Calculated properties

Crystal; Space group; Case; Theory; Result
CaPd2Ga3; P6/mmm; Y_Ca, 1 of 6 replaced; PBEsol; ΔE_sub -0.65 eV
CaPd2P2; P2/m; P_Pd^{0} (site 2 of 2), 30 atoms/cell; r²SCAN; "mean outward relaxation of the nearest neighbours around the defect 0.121 angstrom; maximum host-atom displacement 0.121 angstrom"